Calculated properties

| formula | symmetry | functional | magnetic moment [μB per atom] |
|---|---|---|---|
| KSr7Cu4(AsO4)7(SO4) | Pm | r2SCAN+U | 0.00 |
| orthorhombic Mn2SiB2 | #65 | r2SCAN | 0.00 |
| orthorhombic Ru3Ti2O10 | #65 | r2SCAN | 0.00 |
| trigonal Hf2N2Te | #164 | r2SCAN | 0.00 |
| triclinic ZnCu23As7PoS32 | #1 | r2SCANh | 0.00 |
| monoclinic SnCdSbP | #9 | r2SCAN+rVV10 | 0.00 |
| YBiO3 | Pnma | r2SCAN | 0.00 |
| monoclinic BeZnS2 | #8 | r2SCAN | 0.00 |